Computed values

TASK predicts that defect chalcopyrite Ga₂HgS₄ has an excess of the minimum direct energy gap over E_g (DFT, TASK functional) of 0.00 eV.
TASK predicts that calcite-type BInO₃ has an excess of the minimum direct energy gap over E_g (DFT, TASK functional) of 0.51 eV.
TASK predicts that ZnBe2S3 (Cc) has an excess of the minimum direct energy gap over E_g (DFT, TASK functional) of 0.24 eV.
TASK gives Ba₄Nb₂O₁₂W (R3̄m) an excess of the minimum direct energy gap over E_g (DFT, TASK functional) of 0.00 eV.
TASK predicts that HgBeS2 (I-42d) has an excess of the minimum direct energy gap over E_g (DFT, TASK functional) of 0.00 eV.
TASK predicts that AgIn₃P₂Te₂ (P4̄m2) has an excess of the minimum direct energy gap over E_g (DFT, TASK functional) of 0.00 eV.
TASK gives AgGaSTe (I2₁2₁2₁) an excess of the minimum direct energy gap over E_g (DFT, TASK functional) of 0.02 eV.
TASK gives GeP₄SiZn₂ (I4̄) an excess of the minimum direct energy gap over E_g (DFT, TASK functional) of 0.45 eV.
TASK gives HgCd2S3 (Cc) an excess of the minimum direct energy gap over E_g (DFT, TASK functional) of 0.00 eV.
TASK predicts that Ag₂B₂S₃Te (C2) has an excess of the minimum direct energy gap over E_g (DFT, TASK functional) of 0.39 eV.
TASK gives Cd2ZnSe3 (Cmc21) an excess of the minimum direct energy gap over E_g (DFT, TASK functional) of 0.00 eV.
TASK predicts that AgRhS₂ (R3̄m) has an excess of the minimum direct energy gap over E_g (DFT, TASK functional) of 0.23 eV.